DFT results

| crystal | space group | case | theory | remark | result |
|---|---|---|---|---|---|
| pyrochlore thulium titanate | - | substitutional Mn impurity at the Ti site (MnTi), optimal growth conditions for forming the defect | r²SCAN with HSE06 band edges | further charges may be stable | formation energy with Fermi level at valence band top (charge +3) -2.07 eV; formation energy with Fermi level at valence band top (charge +2) -1.35 eV; formation energy with Fermi level at valence band top (charge +1) -0.60 eV; formation energy with Fermi level at valence band top (charge 0) 0.04 eV; formation energy with Fermi level at valence band top (charge -1) 3.12 eV |
| Y2NiP | No. 11 | - | DFT (r2SCAN) | - | field gradient Vzz (Ni) 4.29 ×10²¹ V/m²; field gradient's asymmetry (Ni) 0.03; quadrupole coupling size (Ni) 16.8 MHz; highest NQR line (Ni) 8.40 MHz; field gradient Vzz (P) 0.83 ×10²¹ V/m²; field gradient's asymmetry (P) 0.60 |